Simulation summary

At the DFT-r2SCAN level, germanium-doped ZrO₂ in the polar Pca2_1 phase, Ge on 6.25% of cation sites ((111) film at 0% biaxial strain, one quasi-random Zr30Ge2O64 cell, single domain, axis 1 the long one and 3 along the polarization as counted from fluorite) (remark: not checked against measurements) shows an elastic constant C11 of 280 GPa, an elastic constant C22 of 368 GPa, an elastic constant C33 of 377 GPa, an elastic constant C23 of 131 GPa, an elastic constant C13 of 85 GPa and an elastic constant C12 of 110 GPa.
At the B2GP-PLYP-D3(BJ)//ωB97X-D3(BJ) level, electron attachment to an isolated ScH₂(NH₂) molecule with dissociation into neutral ScH₂ and the NH₂⁻ anion (remark: not checked against measurements) shows a reaction threshold energy from thermochemistry at 0 K of 3.77 eV.
At the RPBE at r2SCAN's lattice level, Sr on Hf's site next to interstitial H in monoclinic HfO2 in P21/c (charge -1, C1 symmetry, local vibrational mode: the 2nd highest of 2, a bend or wag of H across its bond to O) shows a harmonic vibrational wavenumber of 840 cm⁻¹.
According to PBE0-D3(BJ)//ωB97X-D3(BJ), the gas-phase ion-pair formation e⁻ + InMeCl → InMe⁺ + Cl⁻ + e⁻ (remark: not checked against measurements) has a reaction threshold energy from thermochemistry at 0 K of 6.61 eV.
At the PW6B95-D3(BJ)//ωB97X-D3(BJ) level, the gas-phase ligand exchange HfI4 + SiH3N(CH3)2 → Hf(N(CH3)2)I3 + SiH3I (remark: not checked against measurements) shows a molar reaction enthalpy ΔrH at T = 298 K of 15.7 kJ mol⁻¹.
At the DFT-r2SCAN level, the tetragonal (P42/nmc) phase of HfO₂ doped with Sr on 3.12% of cation sites, with 1.56% of the O sites vacant for charge compensation (clamped to the polar phase's (001) plane at -2% biaxial strain, in its own lowest orientation, one quasi-random Hf31SrO63 cell) (remark: not checked against measurements; the tetragonal cell is distorted, and is tetragonal only on average) shows a smallest of the three pseudocubic lattice parameters of 4.935 Å, an intermediate pseudocubic lattice parameter of 5.154 Å and a long-axis lattice parameter of the pseudocubic cell of 5.162 Å.
At the HSE06 on r2SCAN+rVV10 geometries level, polar o-ZrO₂ with 3.12% of the cations replaced by Ca and 1.56% of the O sites left vacant as compensation (stress-free, one quasi-random Zr31CaO63 cell, uniform polarization reversal with the polar and spacer layers swapping roles) (remark: not checked against measurements) shows a barrier height for polarization switching of 39.0 meV per formula unit.
At the PBEsol ΔSCF on r2SCAN+rVV10 geometries level, a surface Zr atom (bonded to 8 O; 1.6 Å below the adsorbate-free surface's top heavy atom) beside reacted acetylacetone (enol) (split into C5H7O2 (on Zr) and H (on O)) on hydroxyl-covered monoclinic ZrO₂(1̄11) with a bridging OH density of 4.5 × 10¹⁴ cm⁻² (coverage 0.75 per nm²) (remark: its lab check passed, but had no case like this; its calibration, in a metal, may not carry over; other products may be lower; less sure for a transition metal in a compound) shows a Zr 3d5/2 binding energy (referenced to the vacuum level of the adsorbate-free surface, calibrated to one measured line) of 186.09 eV.
At the RPBE//rev-vdW-DF2 level, the bond scission of adsorbed CH₃C(C)C(CH)CH₃ that gives CH₃C(C)C(C)CH₃* and H* on ruthenium (0001) (remark: not checked against measurements) shows an energy change of the surface reaction, each species adsorbed on its own of -0.27 eV.
According to ωB97M-V/SMD//B3LYP-D4, the second intermediate in the aqueous cleavage of the Si-Si bond of Si(SiH3)2(OH)-SiH3 (a cluster model of silicon) by HF (6 further explicit waters, etchant at 1 mol/L, associative path; at this point: with the bond broken and a new group on the center) has an IAO atomic charge at the Si centre of 1.09 e, a leaving Si atom charge (IAO) of -0.17 e and a Wiberg bond index of the newly formed Si–F bond of 0.59.
According to RPBE//rev-vdW-DF2, an adlayer of CH3O on Si-terminated tetragonal MoSi2(112) (1.24 nm² cell) (remark: not checked against measurements; the surface itself rearranges) has an average formation energy per adsorbate at a coverage of 6.5 nm⁻², relative to gas-phase CH₄, H₂O and H₂ of 0.63 eV, an average formation energy per adsorbate at a coverage of 7.3 nm⁻², relative to gas-phase CH₄, H₂O and H₂ of 0.75 eV and an average formation energy per adsorbate at a coverage of 9.7 nm⁻², relative to gas-phase CH₄, H₂O and H₂ of 1.08 eV.
According to PBE0-D3(BJ) on r2SCAN+rVV10 geometries, the reaction Si-N + H2 → Si-H + H-N of one molecule with one Si-N bond in a-SiBCN (8 at.% H, Si₂₈B₂₄N₅₄C₈H₁₀ supercell) (at one 1.9 Å bond picked for a low product, with the attacked Si bonded to 3 N and 1 C, and the leaving N to 1 B and 2 Si at angles of 103° and 154° to the bond) (remark: the same calculation in r2SCAN+rVV10 missed its lab check on reaction energies; the glass is a bond-switching model; other bonds change too; this glass's gap and easiest reactions may be those of defects) has a reaction energy ΔE referenced to the isolated molecule and the bare glass, negative if favorable of -1.97 eV.